Relaxed structures from a DFT study of Co substituting for Ni at the coincidence interface of NiAl(110) with O-terminated α-quartz SiO2(0001)

They can include metastable forms and reference structures, such as a clean host or a free molecule. Learned potentials proposed many of the starting structures, and made any amorphous part.

A periodic cell (Al92CoNi91O96Si40, net moment 0.9 μB), relaxed in r2SCAN with the first 54 atoms held:
320
Lattice="8.5906 0 0 0 20.2483 0 -0.2055 -1.1179 22.9978" pbc="T T T"
Al 0.323 1.729 0.011
Al 5.979 9.548 0.025
Al 0.394 13.598 -0.001
Ni 4.376 11.595 0.145
Ni 4.623 15.631 0.084
Ni 7.573 15.771 0.084
Al 6.074 5.73 0.183
Ni 1.766 19.882 0.2
Ni 4.412 19.917 0.238
Ni 7.407 20.069 0.189
Ni 7.306 3.6 0.286
Ni 2.131 4.267 0.263
Ni 1.568 7.398 0.301
Ni 7.726 11.599 0.334
Ni 4.506 3.777 0.377
Ni 7.671 7.635 0.387
Ni 3.167 9.546 0.438
Ni 1.755 11.624 0.533
O 2.204 10.683 20.132
Si 1.721 12.199 20.113
Si 6.151 -0.818 20.418
Si 1.805 7.101 20.401
Si 5.924 9.851 20.381
Si 6.051 14.707 20.443
Si 1.688 17.089 20.406
Si 5.831 4.633 20.533
Si 1.35 2.234 20.606
O 5.475 0.411 21.19
O 1.165 8.38 21.202
O 6.087 8.532 21.294
O 2.344 15.921 21.348
O 1.01 3.581 21.419
O 5.422 11.062 21.354
O 6.557 13.489 21.383
O 5.229 15.69 21.448
O 6.41 18.176 21.432
O 2.326 6.003 21.451
Al 2.36 9.73 21.535
O 0.728 17.831 21.503
O 6.87 3.853 21.569
O 1.46 12.817 21.64
O 1.416 0.973 21.668
O 4.889 5.296 21.715
Al -0.101 4.444 22.546
Al 3.287 5 22.596
Al 5.874 12.322 22.563
Al 5.809 16.915 22.613
Al 5.644 0.659 22.918
Al 0.334 8.46 22.94
Al 3.006 16.685 22.894
Al 0.069 16.781 22.876
Al 2.833 0.674 22.972
Al 2.891 12.56 22.989
Ni 1.487 14.754 22.977
Ni 4.699 13.731 1.821
Ni 4.661 17.79 1.838
Ni 7.374 17.812 1.771
Ni 7.426 13.737 1.92
Al 3.176 15.745 1.944
Ni 1.738 17.769 1.905
Ni 7.423 1.65 2.004
Al 0.364 3.656 2.031
Al 0.328 15.735 1.969
Al 6.057 15.759 1.979
Al 0.268 19.82 2.046
Ni 1.72 1.557 2.061
Ni 4.567 1.609 2.071
Ni 4.498 5.673 2.069
Ni 7.555 5.653 2.067
Al 6.009 7.649 2.087
Al 3.2 7.735 2.057
Ni 7.481 9.664 2.057
Al 6.047 11.71 2.067
Ni 1.757 13.707 2.098
Al 3.125 19.812 2.122
Al 6.003 19.862 2.061
Al 3.116 3.594 2.249
Al 6.002 3.662 2.201
Ni 1.768 5.703 2.184
Ni 4.723 9.709 2.189
Al 3.269 11.689 2.25
Al 0.372 7.7 2.267
Ni 1.691 9.722 2.312
Al 0.284 11.718 2.319
Al 0.269 17.768 3.919
Al 3.187 17.773 3.944
Al 6.031 13.749 4.047
Ni 1.752 15.748 3.957
Ni 4.622 15.775 3.987
Ni 7.456 15.753 4.002
Al 6.038 17.79 3.965
Al 0.282 1.592 4.087
Al 3.139 1.581 4.128
Al 6.037 1.595 4.102
Ni 7.497 3.619 4.107
Al 0.318 5.645 4.145
Al 6.036 5.636 4.111
Ni 4.61 7.65 4.085
Ni 7.444 7.647 4.11
Al 3.221 13.747 4.079
Al 0.297 13.75 4.112
Ni 1.686 19.808 4.073
Ni 4.601 19.807 4.064
Ni 7.458 19.81 4.065
Ni 1.682 3.614 4.174
Ni 4.592 3.612 4.163
Al 3.165 5.644 4.168
Ni 1.799 7.683 4.17
Al 0.287 9.701 4.217
Al 3.215 9.694 4.199
Al 6.068 9.687 4.162
Ni 1.777 11.716 4.238
Ni 4.665 11.712 4.215
Ni 7.422 11.745 4.219
Ni 1.72 17.795 5.887
Al 0.357 15.748 6.044
Al 3.14 15.76 6.036
Ni 4.572 17.805 6.009
Ni 7.493 17.761 5.984
Ni 4.604 1.611 6.12
Ni 7.496 5.647 6.149
Al 6.034 7.649 6.135
Ni 1.77 13.717 6.149
Al 6.034 15.762 6.05
Al 0.295 19.811 6.111
Al 3.135 19.825 6.079
Al 6.034 19.811 6.077
Ni 1.686 1.587 6.172
Ni 7.481 1.582 6.165
Al 0.303 3.627 6.211
Al 3.121 3.615 6.161
Al 6.073 3.607 6.168
Ni 4.613 5.6 6.161
Ni 1.71 5.667 6.184
Al 0.311 7.682 6.161
Al 3.2 7.664 6.157
Ni 1.75 9.715 6.217
Ni 4.638 9.684 6.22
Ni 7.462 9.695 6.18
Al 0.298 11.724 6.242
Al 3.21 11.717 6.219
Al 6.052 11.741 6.244
Ni 4.613 13.749 6.154
Ni 7.464 13.751 6.175
Ni 4.486 15.797 8.035
Ni 7.593 15.764 8.027
Al 0.357 17.777 7.959
Al 3.081 17.802 7.961
Al 6.034 17.765 7.965
Al 6.041 1.54 8.127
Al 3.154 1.587 8.097
Ni 4.546 3.612 8.122
Al 3.16 5.642 8.142
Al 6.085 5.626 8.114
Ni 1.79 7.687 8.133
Ni 7.442 7.678 8.129
Ni 4.548 19.791 8.053
Ni 7.471 19.795 8.13
Al 0.291 1.584 8.216
Al 0.285 5.691 8.244
Ni 4.608 7.658 8.157
Al 0.29 9.697 8.198
Al 3.192 9.681 8.195
Al 6.074 9.7 8.175
Al 0.368 13.731 8.159
Al 3.218 13.728 8.199
Al 5.964 13.835 8.241
Ni 1.721 19.838 8.225
Ni 1.726 3.63 8.301
Ni 7.548 3.618 8.267
Ni 1.8 11.726 8.264
Ni 4.633 11.704 8.268
Ni 1.783 15.712 8.29
Ni 7.399 11.776 8.352
Ni 6.074 15.845 9.846
Ni 4.555 17.773 9.765
Ni 7.469 17.831 9.795
Ni 7.497 13.816 9.947
Co 4.583 1.563 9.962
Ni 1.798 5.635 10.033
Ni 4.662 5.697 9.966
Ni 4.678 9.645 10.025
Ni 1.682 17.82 9.958
Ni 1.82 1.585 10.05
Ni 7.405 1.651 10.108
Al 5.951 3.579 10.076
Ni 0.327 7.619 10.061
Ni 7.46 9.597 10.096
Ni 1.713 9.706 10.053
Ni 1.799 13.656 10.111
Ni 7.376 5.581 10.154
Al 6.084 7.661 10.225
Ni 5.925 19.748 10.168
Al 0.118 -0.385 10.349
Al 0.306 11.756 10.326
Al 0.247 15.871 10.315
Al 3.136 7.675 10.419
Al 3.255 11.615 10.352
Al 3.295 15.827 10.357
Al 3.302 -0.483 10.463
Al 3.272 3.631 10.511
Al 0.399 3.587 10.61
Al 6.042 11.733 10.568
O 4.569 12.351 11.625
O 3.155 14.544 11.648
O 7.63 11.306 11.697
Al 6.003 17.513 11.663
Al 5.544 1.019 12.047
O 0.185 15.341 12.017
Al 0.936 8.037 12.208
Al 1.356 18.37 12.184
O 0.304 -0.425 12.316
O 3.633 4.148 12.282
O 0.65 4.189 12.309
Al 5.26 5.395 12.291
O 7.07 5.583 12.301
O 2.764 7.96 12.295
O 2.905 19.211 12.543
O 7.127 1.48 12.641
Si 3.945 13.517 12.648
O 4.593 17.176 12.668
O 7.219 17.372 12.903
O 0.461 9.432 13.098
O 4.478 1.739 13.213
Si 8.352 5.185 13.181
O 4.993 6.86 13.153
Si 8.146 10.735 13.18
Si 8.203 16.179 13.238
Si 8.274 0.664 13.386
Si 4.018 18.432 13.439
Si 4.009 3.197 13.548
Si 3.825 7.835 13.543
O 5.129 14.283 13.472
O 0.627 6.607 13.692
O 2.957 12.723 13.698
O 0.983 17.233 13.679
O 0.402 11.967 13.822
O 5.23 19.494 13.753
O 0.803 1.687 13.938
O 5.289 4.212 13.967
O 4.414 9.274 13.998
O 6.804 10.409 13.995
O 7.564 15.176 14.347
O 7.801 4.59 14.602
O 7.642 -0.154 14.652
O 2.914 3.11 14.726
Si 1.762 12.185 14.683
O 2.989 7.179 14.765
Si 6.084 14.596 14.762
O 3.289 17.918 14.798
Si 5.708 9.66 14.892
Si 6.152 -0.587 15.101
Si 1.81 17.386 15.134
Si 1.726 2.102 15.19
Si 6.327 4.408 15.238
Si 1.457 6.939 15.158
O 2.037 10.775 15.458
O 6.236 13.195 15.545
O 6.298 8.318 15.592
O 1.708 15.915 15.702
O 2.225 0.707 15.83
O 0.948 8.314 15.84
O 1.515 13.303 15.824
O 5.443 15.699 15.767
O 6.151 18.264 15.875
O 5.463 0.558 15.997
O 5.863 5.712 16.049
O 5.286 10.721 16.022
O 6.226 3.087 16.127
O 1.4 5.655 16.115
O 1.145 18.494 16.082
O 0.963 2.977 16.322
Si 1.545 9.672 16.553
Si 6.064 7.179 16.711
Si 5.726 12.135 16.656
Si 1.571 14.649 16.694
Si 5.758 16.959 16.741
Si 1.707 -0.43 16.855
Si 5.673 1.821 16.966
Si 1.23 4.37 17.097
O 2.829 9.269 17.441
O 4.393 12.652 17.394
O 0.359 10.264 17.482
O 0.203 14.768 17.547
O 4.252 2.209 17.632
O 7.392 7.087 17.639
O 4.761 7.506 17.594
O 2.881 14.736 17.63
O 4.408 17.213 17.606
O 0.46 0.126 17.692
O 6.928 11.945 17.697
O 7.054 16.71 17.676
O 2.978 -0.815 17.755
O -0.125 4.646 17.946
O 2.57 4.224 18.028
O 6.753 1.44 18.082
Si 3.862 8.55 18.445
Si 3.843 13.734 18.446
Si 8.052 11.139 18.513
Si 8.146 15.886 18.528
Si 3.873 18.388 18.596
Si 3.599 3.176 18.747
Si 7.949 5.995 18.689
Si 8.039 0.762 18.763
O 0.807 16.747 19.088
O 4.816 9.606 19.202
O 0.372 12.28 19.233
O 5.11 14.419 19.158
O 5.209 19.066 19.156
O 0.651 6.563 19.435
O 0.183 1.961 19.544
O 4.845 3.888 19.506
O 3.047 7.69 19.554
O 7.33 10.212 19.626
O 2.928 13.101 19.588
O 6.739 5.654 19.699
O 7.592 -0.398 19.784
O 2.769 2.323 19.835
O 7.421 15.313 19.84
O 2.963 17.905 19.835

A periodic cell (Al92CoNi91O96Si40, net moment 2.2 μB), relaxed in r2SCAN with the first 54 atoms held:
320
Lattice="8.5906 0 0 0 20.2483 0 -0.2055 -1.1179 22.9978" pbc="T T T"
Al 0.323 1.729 0.011
Al 5.979 9.548 0.025
Al 0.394 13.598 -0.001
Ni 4.376 11.595 0.145
Ni 4.623 15.631 0.084
Ni 7.573 15.771 0.084
Al 6.074 5.73 0.183
Ni 1.766 19.882 0.2
Ni 4.412 19.917 0.238
Ni 7.407 20.069 0.189
Ni 7.306 3.6 0.286
Ni 2.131 4.267 0.263
Ni 1.568 7.398 0.301
Ni 7.726 11.599 0.334
Ni 4.506 3.777 0.377
Ni 7.671 7.635 0.387
Ni 3.167 9.546 0.438
Ni 1.755 11.624 0.533
O 2.204 10.683 20.132
Si 1.721 12.199 20.113
Si 6.151 -0.818 20.418
Si 1.805 7.101 20.401
Si 5.924 9.851 20.381
Si 6.051 14.707 20.443
Si 1.688 17.089 20.406
Si 5.831 4.633 20.533
Si 1.35 2.234 20.606
O 5.475 0.411 21.19
O 1.165 8.38 21.202
O 6.087 8.532 21.294
O 2.344 15.921 21.348
O 1.01 3.581 21.419
O 5.422 11.062 21.354
O 6.557 13.489 21.383
O 5.229 15.69 21.448
O 6.41 18.176 21.432
O 2.326 6.003 21.451
Al 2.36 9.73 21.535
O 0.728 17.831 21.503
O 6.87 3.853 21.569
O 1.46 12.817 21.64
O 1.416 0.973 21.668
O 4.889 5.296 21.715
Al -0.101 4.444 22.546
Al 3.287 5 22.596
Al 5.874 12.322 22.563
Al 5.809 16.915 22.613
Al 5.644 0.659 22.918
Al 0.334 8.46 22.94
Al 3.006 16.685 22.894
Al 0.069 16.781 22.876
Al 2.833 0.674 22.972
Al 2.891 12.56 22.989
Ni 1.487 14.754 22.977
Ni 4.699 13.732 1.823
Ni 4.66 17.79 1.842
Ni 7.375 17.812 1.773
Ni 7.427 13.737 1.92
Al 3.174 15.745 1.942
Ni 1.738 17.768 1.906
Ni 7.423 1.649 2.008
Al 0.364 3.654 2.033
Al 0.328 15.736 1.969
Al 6.059 15.76 1.977
Al 0.269 19.82 2.047
Ni 1.721 1.557 2.063
Ni 4.568 1.608 2.074
Ni 4.498 5.672 2.068
Ni 7.557 5.651 2.065
Al 6.01 7.649 2.085
Al 3.2 7.735 2.054
Ni 7.481 9.663 2.058
Al 6.047 11.71 2.067
Ni 1.757 13.706 2.097
Al 3.125 19.812 2.124
Al 6.003 19.862 2.062
Al 3.117 3.592 2.25
Al 6.002 3.66 2.202
Ni 1.769 5.702 2.183
Ni 4.723 9.707 2.191
Al 3.27 11.688 2.249
Al 0.372 7.699 2.267
Ni 1.692 9.721 2.312
Al 0.284 11.717 2.317
Al 0.273 17.768 3.924
Al 3.185 17.771 3.948
Al 6.033 13.747 4.046
Ni 1.753 15.748 3.958
Ni 4.622 15.77 3.979
Ni 7.457 15.751 4.001
Al 6.04 17.787 3.968
Al 0.283 1.592 4.09
Al 3.142 1.58 4.133
Al 6.037 1.595 4.109
Ni 7.497 3.62 4.109
Al 0.32 5.644 4.143
Al 6.035 5.636 4.108
Ni 7.443 7.647 4.108
Ni 4.61 7.654 4.08
Al 0.297 13.749 4.11
Al 3.221 13.745 4.078
Ni 1.687 19.807 4.075
Ni 4.603 19.801 4.064
Ni 7.459 19.809 4.066
Ni 1.685 3.612 4.178
Ni 4.591 3.614 4.165
Al 3.166 5.643 4.167
Ni 1.801 7.681 4.169
Al 0.289 9.699 4.217
Al 3.214 9.694 4.199
Al 6.069 9.687 4.162
Ni 1.777 11.716 4.237
Ni 4.665 11.711 4.215
Ni 7.423 11.742 4.216
Ni 1.723 17.795 5.903
Al 0.358 15.748 6.045
Al 3.14 15.758 6.035
Al 6.037 15.758 6.046
Ni 4.574 17.798 6.012
Ni 7.494 17.759 5.988
Ni 4.604 1.608 6.133
Ni 7.49 5.647 6.139
Al 6.034 7.649 6.131
Ni 1.77 13.715 6.146
Al 0.292 19.808 6.111
Al 3.138 19.821 6.076
Al 6.038 19.809 6.082
Ni 1.685 1.586 6.177
Ni 7.487 1.582 6.171
Al 0.303 3.626 6.211
Al 3.128 3.612 6.169
Al 6.068 3.605 6.173
Ni 4.613 5.609 6.154
Ni 1.717 5.663 6.182
Al 0.313 7.678 6.158
Al 3.2 7.662 6.155
Ni 1.75 9.713 6.218
Ni 4.637 9.682 6.217
Ni 7.465 9.693 6.181
Al 0.3 11.72 6.24
Al 3.21 11.715 6.217
Al 6.054 11.738 6.242
Ni 4.615 13.746 6.151
Ni 7.467 13.746 6.17
Ni 4.492 15.794 8.021
Ni 7.595 15.755 8.026
Al 6.047 17.748 7.969
Al 0.346 17.776 7.978
Al 3.089 17.796 7.981
Al 3.155 1.581 8.107
Al 6.04 1.557 8.128
Al 3.161 5.639 8.146
Al 6.087 5.621 8.11
Ni 1.791 7.685 8.132
Ni 7.443 7.674 8.125
Ni 4.55 19.791 8.055
Ni 7.476 19.802 8.149
Al 0.292 1.585 8.233
Ni 4.54 3.597 8.154
Al 0.286 5.687 8.228
Ni 4.61 7.65 8.155
Al 0.292 9.692 8.201
Al 3.196 9.677 8.193
Al 6.073 9.695 8.171
Al 0.371 13.725 8.155
Al 3.219 13.725 8.195
Al 5.965 13.826 8.236
Ni 1.725 19.833 8.196
Ni 1.727 3.627 8.299
Ni 7.551 3.61 8.267
Ni 1.803 11.722 8.262
Ni 4.634 11.701 8.265
Ni 7.402 11.767 8.347
Ni 1.779 15.71 8.293
Ni 6.077 15.818 9.841
Ni 4.583 17.775 9.797
Ni 7.459 17.844 9.848
Ni 7.502 13.8 9.941
Ni 4.575 1.556 10.014
Ni 1.775 5.65 10.031
Ni 4.67 5.69 9.965
Ni 4.68 9.642 10.024
Ni 1.676 17.794 9.964
Ni 1.84 1.595 10.054
Ni 7.374 1.62 10.13
Al 5.976 3.596 10.077
Ni 7.4 5.59 10.144
Ni 0.325 7.631 10.059
Ni 7.451 9.6 10.094
Ni 1.723 9.705 10.053
Ni 1.8 13.647 10.108
Co 5.92 19.746 10.098
Al 6.087 7.658 10.221
Al 0.218 -0.374 10.325
Al 3.26 11.613 10.349
Al 0.308 11.746 10.327
Al 0.238 15.848 10.332
Al 3.312 15.805 10.339
Al 3.235 -0.506 10.44
Al 3.142 7.671 10.418
Al 3.249 3.665 10.496
Al 0.394 3.581 10.61
Al 6.047 11.731 10.567
O 4.576 12.339 11.626
O 3.173 14.535 11.644
O 7.635 11.302 11.702
Al 5.958 17.284 11.704
O 0.235 15.328 12.043
Al 5.507 0.915 12.146
Al 0.939 8.038 12.206
Al 1.352 18.352 12.186
O 0.314 -0.435 12.32
O 3.629 4.145 12.268
O 0.643 4.181 12.313
Al 5.268 5.396 12.284
O 7.074 5.591 12.3
O 2.766 7.957 12.293
O 2.913 19.197 12.528
Si 3.959 13.509 12.647
O 7.097 1.435 12.665
O 4.571 17.125 12.763
O 7.206 17.307 12.917
O 0.465 9.429 13.102
O 4.43 1.738 13.219
Si 8.352 5.186 13.181
O 4.989 6.851 13.158
Si 8.152 10.734 13.183
Si 8.23 16.148 13.262
Si 8.277 0.647 13.388
Si 4.016 18.436 13.446
Si 3.99 3.205 13.544
Si 3.826 7.833 13.543
O 5.153 14.27 13.467
O 0.629 6.605 13.693
O 2.97 12.722 13.702
O 0.983 17.241 13.697
O 5.243 19.523 13.706
O 0.412 11.967 13.82
O 0.789 1.688 13.939
O 5.283 4.203 13.96
O 4.421 9.271 13.992
O 6.812 10.412 14.005
O 7.591 15.142 14.369
O 7.794 4.591 14.601
O 7.656 -0.182 14.657
O 2.893 3.128 14.723
Si 1.769 12.188 14.683
O 2.988 7.184 14.768
Si 6.098 14.576 14.768
O 3.277 17.992 14.824
Si 5.712 9.655 14.892
Si 6.155 -0.59 15.087
Si 1.715 2.108 15.189
Si 6.32 4.405 15.232
Si 1.456 6.942 15.16
Si 1.813 17.407 15.151
O 2.039 10.781 15.464
O 6.234 13.175 15.549
O 6.3 8.309 15.586
O 1.74 15.928 15.704
O 2.22 0.71 15.825
O 0.946 8.317 15.841
O 1.521 13.314 15.816
O 5.452 15.683 15.768
O 6.113 18.251 15.836
O 5.465 0.558 15.975
O 5.852 5.707 16.046
O 5.284 10.706 16.03
O 6.224 3.084 16.122
O 1.397 5.656 16.117
O 1.131 18.496 16.109
O 0.954 2.976 16.325
Si 1.545 9.674 16.554
Si 6.061 7.173 16.708
Si 5.721 12.121 16.663
Si 1.579 14.658 16.69
Si 5.754 16.953 16.731
Si 1.712 -0.422 16.861
Si 5.674 1.816 16.958
Si 1.23 4.37 17.097
O 2.827 9.269 17.443
O 4.388 12.644 17.397
O 0.358 10.265 17.483
O 0.204 14.784 17.532
O 4.254 2.202 17.63
O 7.39 7.08 17.634
O 4.76 7.506 17.592
O 2.882 14.735 17.635
O 4.408 17.209 17.602
O 2.992 -0.81 17.748
O 0.477 0.14 17.707
O 6.921 11.939 17.707
O 7.059 16.73 17.662
O 2.574 4.221 18.021
O -0.123 4.644 17.951
O 6.755 1.427 18.069
Si 3.862 8.55 18.445
Si 3.843 13.73 18.448
Si 8.052 11.137 18.517
Si 8.144 15.896 18.519
Si 3.876 18.386 18.593
Si 3.601 3.172 18.743
Si 7.949 5.994 18.69
Si 8.04 0.766 18.768
O 0.805 16.751 19.088
O 4.817 9.606 19.201
O 0.373 12.282 19.232
O 5.11 14.415 19.159
O 5.213 19.061 19.154
O 0.65 6.566 19.434
O 4.846 3.884 19.507
O 0.172 1.968 19.554
O 3.049 7.689 19.554
O 7.334 10.209 19.631
O 2.928 13.101 19.592
O 6.737 5.655 19.698
O 7.591 -0.397 19.784
O 2.765 2.319 19.828
O 7.415 15.317 19.826
O 2.962 17.905 19.828

A periodic cell (Al92CoNi91O96Si40, net moment 1.2 μB), relaxed in r2SCAN with the first 54 atoms held:
320
Lattice="8.5906 0 0 0 20.2483 0 -0.2055 -1.1179 22.9978" pbc="T T T"
Al 0.323 1.729 0.011
Al 5.979 9.548 0.025
Al 0.394 13.598 -0.001
Ni 4.376 11.595 0.145
Ni 4.623 15.631 0.084
Ni 7.573 15.771 0.084
Al 6.074 5.73 0.183
Ni 1.766 19.882 0.2
Ni 4.412 19.917 0.238
Ni 7.407 20.069 0.189
Ni 7.306 3.6 0.286
Ni 2.131 4.267 0.263
Ni 1.568 7.398 0.301
Ni 7.726 11.599 0.334
Ni 4.506 3.777 0.377
Ni 7.671 7.635 0.387
Ni 3.167 9.546 0.438
Ni 1.755 11.624 0.533
O 2.204 10.683 20.132
Si 1.721 12.199 20.113
Si 6.151 -0.818 20.418
Si 1.805 7.101 20.401
Si 5.924 9.851 20.381
Si 6.051 14.707 20.443
Si 1.688 17.089 20.406
Si 5.831 4.633 20.533
Si 1.35 2.234 20.606
O 5.475 0.411 21.19
O 1.165 8.38 21.202
O 6.087 8.532 21.294
O 2.344 15.921 21.348
O 1.01 3.581 21.419
O 5.422 11.062 21.354
O 6.557 13.489 21.383
O 5.229 15.69 21.448
O 6.41 18.176 21.432
O 2.326 6.003 21.451
Al 2.36 9.73 21.535
O 0.728 17.831 21.503
O 6.87 3.853 21.569
O 1.46 12.817 21.64
O 1.416 0.973 21.668
O 4.889 5.296 21.715
Al -0.101 4.444 22.546
Al 3.287 5 22.596
Al 5.874 12.322 22.563
Al 5.809 16.915 22.613
Al 5.644 0.659 22.918
Al 0.334 8.46 22.94
Al 3.006 16.685 22.894
Al 0.069 16.781 22.876
Al 2.833 0.674 22.972
Al 2.891 12.56 22.989
Ni 1.487 14.754 22.977
Ni 4.698 13.731 1.824
Ni 4.662 17.788 1.837
Ni 7.375 17.811 1.771
Ni 7.426 13.734 1.919
Al 3.174 15.743 1.941
Ni 1.737 17.767 1.903
Ni 7.425 1.647 2.012
Al 0.364 3.653 2.035
Al 0.328 15.733 1.968
Al 6.059 15.757 1.976
Al 0.269 19.819 2.047
Ni 1.721 1.556 2.066
Ni 4.568 1.606 2.077
Ni 4.498 5.671 2.068
Ni 7.555 5.65 2.066
Al 6.01 7.646 2.086
Al 3.2 7.732 2.055
Ni 7.481 9.661 2.057
Al 6.046 11.707 2.067
Ni 1.758 13.703 2.098
Al 3.125 19.811 2.124
Al 6.003 19.86 2.062
Al 6.002 3.657 2.204
Ni 1.769 5.699 2.185
Ni 4.723 9.705 2.191
Al 3.27 11.684 2.25
Al 3.117 3.59 2.252
Al 0.372 7.695 2.267
Ni 1.691 9.717 2.311
Al 0.284 11.714 2.318
Al 0.27 17.764 3.919
Al 3.187 17.767 3.94
Al 6.033 13.742 4.046
Ni 1.752 15.743 3.954
Ni 7.457 15.746 3.999
Ni 4.623 15.765 3.978
Al 6.04 17.783 3.963
Al 0.281 1.587 4.097
Al 3.143 1.576 4.142
Al 6.036 1.589 4.115
Ni 7.494 3.612 4.113
Al 0.318 5.637 4.145
Al 6.035 5.629 4.112
Ni 4.61 7.647 4.082
Ni 7.443 7.64 4.109
Al 0.298 13.744 4.11
Al 3.221 13.74 4.078
Ni 1.686 19.804 4.076
Ni 4.604 19.799 4.066
Ni 7.458 19.805 4.067
Ni 1.684 3.606 4.179
Ni 4.594 3.606 4.172
Al 3.166 5.636 4.168
Ni 1.8 7.675 4.169
Al 0.288 9.693 4.216
Al 3.214 9.689 4.199
Al 6.069 9.68 4.161
Ni 1.776 11.711 4.239
Ni 4.665 11.705 4.217
Ni 7.423 11.737 4.217
Ni 1.722 17.787 5.883
Al 0.357 15.741 6.041
Al 3.141 15.75 6.03
Al 6.036 15.753 6.046
Ni 4.576 17.79 5.998
Ni 7.492 17.756 5.985
Ni 7.492 5.631 6.149
Al 6.034 7.639 6.133
Ni 1.771 13.708 6.149
Al 0.295 19.803 6.115
Al 3.139 19.817 6.078
Al 6.035 19.804 6.086
Ni 1.679 1.578 6.187
Ni 4.613 1.603 6.152
Ni 7.479 1.57 6.184
Al 0.303 3.615 6.215
Al 3.124 3.604 6.171
Al 6.068 3.594 6.182
Ni 4.612 5.598 6.158
Ni 1.715 5.656 6.183
Al 0.312 7.669 6.159
Al 3.2 7.655 6.155
Ni 1.748 9.705 6.218
Ni 4.638 9.674 6.218
Ni 7.464 9.683 6.179
Al 0.298 11.714 6.242
Al 3.21 11.707 6.218
Al 6.054 11.731 6.243
Ni 4.615 13.739 6.151
Ni 7.465 13.742 6.171
Al 3.087 17.787 7.95
Ni 4.49 15.783 8.025
Ni 7.593 15.757 8.025
Al 0.36 17.769 7.956
Al 6.035 17.757 7.966
Al 3.146 1.574 8.106
Al 3.161 5.632 8.147
Al 6.086 5.614 8.114
Ni 1.79 7.677 8.131
Ni 7.444 7.664 8.126
Ni 4.545 19.779 8.059
Ni 7.474 19.791 8.143
Al 6.038 1.518 8.181
Ni 4.541 3.593 8.151
Al 0.284 5.675 8.235
Ni 4.61 7.646 8.154
Al 0.29 9.686 8.199
Al 3.194 9.671 8.193
Al 6.074 9.688 8.171
Al 0.367 13.72 8.156
Al 3.22 13.715 8.196
Al 5.966 13.824 8.237
Ni 1.732 19.825 8.219
Al 0.291 1.573 8.254
Ni 1.725 3.622 8.303
Ni 7.542 3.59 8.263
Ni 1.8 11.716 8.262
Ni 4.636 11.694 8.266
Ni 1.785 15.697 8.28
Ni 7.399 11.764 8.352
Ni 6.079 15.833 9.842
Ni 4.547 17.743 9.762
Ni 7.477 17.827 9.795
Ni 7.498 13.805 9.945
Ni 1.696 17.791 9.947
Ni 4.53 1.578 10.006
Ni 1.779 5.641 10.032
Ni 4.67 5.693 9.967
Ni 4.681 9.639 10.023
Ni 1.842 1.58 10.071
Al 5.973 3.591 10.082
Ni 0.327 7.624 10.061
Ni 7.454 9.595 10.094
Ni 1.719 9.701 10.052
Ni 1.798 13.644 10.106
Co 7.397 1.64 10.226
Ni 7.394 5.589 10.152
Al 6.087 7.657 10.222
Ni 5.925 19.714 10.165
Al 0.173 -0.405 10.33
Al 3.259 11.609 10.349
Al 0.307 11.744 10.325
Al 3.297 15.8 10.347
Al 0.246 15.857 10.309
Al 3.141 7.668 10.416
Al 3.305 19.736 10.449
Al 3.25 3.661 10.501
Al 0.402 3.585 10.64
Al 6.045 11.723 10.57
O 4.573 12.342 11.626
O 3.16 14.533 11.65
O 7.635 11.311 11.704
Al 6.008 17.491 11.659
O 0.195 15.328 12.013
Al 5.526 0.882 12.07
Al 0.943 8.048 12.206
Al 1.382 18.33 12.169
O 0.347 -0.463 12.314
O 3.658 4.13 12.266
O 0.669 4.206 12.333
Al 5.276 5.402 12.287
O 7.082 5.596 12.306
O 2.77 7.962 12.291
O 7.168 1.407 12.491
O 2.927 19.188 12.524
Si 3.953 13.509 12.649
O 4.624 17.154 12.701
O 7.241 17.369 12.888
O 0.476 9.443 13.1
O 4.544 1.739 13.211
Si 8.361 5.203 13.191
O 4.992 6.857 13.16
Si 8.156 10.742 13.184
Si 8.215 16.169 13.231
Si 8.299 0.648 13.336
Si 4.032 18.42 13.435
Si 4.038 3.186 13.534
Si 3.831 7.843 13.54
O 5.14 14.275 13.469
O 0.631 6.625 13.698
O 2.967 12.72 13.704
O 1.003 17.215 13.673
O 5.237 19.515 13.723
O 0.41 11.976 13.826
O 0.791 1.699 13.906
O 5.298 4.216 13.965
O 4.428 9.282 13.985
O 6.819 10.413 14.006
O 7.572 15.175 14.345
O 7.627 -0.114 14.616
O 7.803 4.608 14.612
O 2.928 3.086 14.697
Si 1.769 12.189 14.688
O 2.992 7.206 14.77
Si 6.091 14.597 14.759
O 3.296 17.938 14.801
Si 5.714 9.665 14.891
Si 6.153 -0.573 15.086
Si 1.819 17.389 15.131
Si 1.722 2.104 15.162
Si 6.329 4.416 15.241
Si 1.462 6.955 15.162
O 2.04 10.78 15.463
O 6.294 8.321 15.595
O 6.242 13.201 15.551
O 1.728 15.921 15.707
O 2.207 0.704 15.805
O 0.943 8.322 15.849
O 1.524 13.31 15.828
O 5.449 15.706 15.758
O 6.156 18.27 15.842
O 5.46 0.56 15.99
O 5.285 10.727 16.019
O 6.229 3.088 16.122
O 1.413 5.664 16.111
O 5.854 5.714 16.056
O 1.138 18.496 16.07
O 0.97 2.988 16.294
Si 1.545 9.679 16.558
Si 6.062 7.182 16.714
Si 5.725 12.139 16.657
Si 1.575 14.656 16.697
Si 5.763 16.97 16.726
Si 1.701 -0.427 16.844
Si 5.673 1.824 16.963
Si 1.235 4.374 17.084
O 2.828 9.273 17.445
O 4.39 12.658 17.389
O 0.359 10.272 17.486
O 0.2 14.78 17.538
O 4.252 2.21 17.629
O 7.392 7.088 17.639
O 4.76 7.508 17.598
O 2.878 14.743 17.642
O 4.412 17.23 17.588
O 2.974 -0.809 17.744
O 0.456 0.129 17.682
O 6.922 11.946 17.703
O 7.058 16.728 17.667
O -0.121 4.648 17.933
O 2.57 4.221 18.02
O 6.753 1.439 18.077
Si 3.861 8.553 18.447
Si 3.842 13.735 18.448
Si 8.05 11.143 18.517
Si 8.143 15.895 18.523
Si 3.87 18.395 18.588
Si 3.598 3.176 18.744
Si 7.952 5.992 18.685
Si 8.038 0.762 18.761
O 0.804 16.751 19.088
O 4.816 9.609 19.202
O 0.371 12.285 19.235
O 5.11 14.418 19.159
O 5.205 19.071 19.156
O 0.654 6.559 19.433
O 0.184 1.959 19.543
O 4.844 3.889 19.506
O 3.048 7.692 19.557
O 7.331 10.213 19.628
O 2.93 13.098 19.59
O 6.742 5.648 19.694
O 7.59 -0.4 19.779
O 2.767 2.323 19.832
O 7.415 15.317 19.831
O 2.961 17.903 19.823
